First-principles data

Calculations on Se substituting for O (site 1 of 4) in Ca1 Ga4 O7 (C2/c) (1 out of 14) with r²SCAN yield a ΔE_sub of 4.01 eV.
With vdW-DF3-opt2, we obtain for Zn substituting for Sn in Cu5 Sn1 (F-43m) (1 out of 4) (remark: doubtful: it includes the strain energy of another functional's geometry) a ΔE_sub of 0.19 eV.
Calculations on Sn substituting for In (6-fold site) in Cs1 In3 (F222) (1 out of 18) with r²SCAN yield a ΔE_sub of 0.44 eV.
Calculations on Ir substituting for Al (next to 9 Al and 3 Mn) in rhombohedral Mn5Al8 (1 out of 16) with SevenNet-l3i5 (machine-learned potential) yield a ΔE_sub of -2.12 eV.
Calculations on Si substituting for Al in Al1 Sn3 Zr5 (P63/mcm) (1 out of 4) with GGA-PBEsol yield a ΔE_sub of -1.21 eV.
Calculations on B substituting for C (next to 3 Nb and 1 Si) in C4 Nb2 Si1 Ta1 (P3m1) (1 out of 16) with r²SCAN yield a ΔE_sub of 0.73 eV.
With MS-B86bl, we obtain for Li substituting for Ir in A15 V3Ir (1 out of 8) (remark: doubtful: it includes the strain energy of another functional's geometry) a ΔE_sub of 4.20 eV.
With rVV10, we obtain for As substituting for Se (site 3 of 5) in Hf2 Pt2 Se5 Te3 (Pm) (1 out of 10) a ΔE_sub of 1.21 eV.
With MACE-MPA-0 (machine-learned potential), we obtain for Ca substituting for Sm in Au2 Si2 Sm1 (I4/mmm) (1 out of 5) a ΔE_sub of 0.74 eV.
With r²SCAN, we obtain for Rh substituting for Si in beta-Y2Si2O7 (C2/m) (1 out of 6) a ΔE_sub of 9.46 eV.
Calculations on Ca substituting for Sr in Al3 Sn1 Sr2 (R-3m) (1 out of 8) with GGA-PBEsol yield a ΔE_sub of -0.02 eV.
Calculations on Ge substituting for Al in Al1 Bi1 O6 Sr2 (P21/c) (1 out of 4) with GGA-PBEsol yield a ΔE_sub of 2.98 eV.
With r2SCAN+rVV10, we obtain for Au substituting for Be in Be2 Li1 Na1 P2 (P-3m1) (1 out of 8) (remark: doubtful) a ΔE_sub of 1.47 eV.
With MS0, we obtain for Hf substituting for Zr (site 2 of 2) in Zr2Ta2WC5 (Cm) (1 in 6) (remark: doubtful: it includes the strain energy of another functional's geometry) a ΔE_sub of -0.11 eV.
Calculations on Zn substituting for Cu (next to 8 Al and 4 Cu) in AgCu2Al4 (I4mm) (1 in 10) with GGA-PBEsol yield a ΔE_sub of 0.37 eV.
Calculations on As substituting for P in Fe1 O5 P1 Zn1 (P-1) (1 out of 4) with r²SCAN yield a ΔE_sub of 3.89 eV.
Calculations on Zn substituting for Fe in cubic perovskite SrFeO3 (Pm-3m) (1 in 8) with GGA-PBEsol (remark: doubtful) yield a ΔE_sub of 1.19 eV.
Calculations on Fe substituting for Si in Ru2 Si1 (Pnma) (1 out of 8) with PET-OMat-S (machine-learned potential) yield a ΔE_sub of 1.54 eV.
Calculations on Cd substituting for Cu in YCuSnS3 (Ama2) (1 in 6) with r²SCAN yield a ΔE_sub of 1.35 eV.
Calculations on Si substituting for Ga (site 3 of 4) in Al1 As1 Ga2 Sb2 (Pm) (1 out of 8) with DFT-LDA (remark: doubtful: it includes the strain energy of another functional's geometry) yield a ΔE_sub of 1.09 eV.
Calculations on Na substituting for Ba in Ba1 F1 Sb1 Se2 (P21/c) (1 out of 8) with rev-vdW-DF2 (remark: doubtful: it includes the strain energy of another functional's geometry) yield a ΔE_sub of 4.04 eV.
Calculations on Ge substituting for As (next to 2 Al and 2 In) in Al1 As3 In2 (C2221) (1 out of 12) with vdW-DF3-opt1 (remark: doubtful: it includes the strain energy of another functional's geometry) yield a ΔE_sub of 1.35 eV.
With HSE, we obtain for S substituting for Se in Sc2CuSe (P21/m) (1 in 8) a ΔE_sub of -0.53 eV.
With MACE-MPA-0+D3(BJ) (machine-learned potential), we obtain for Li substituting for Cd in rocksalt CdSe (1 out of 16) a ΔE_sub of -0.60 eV.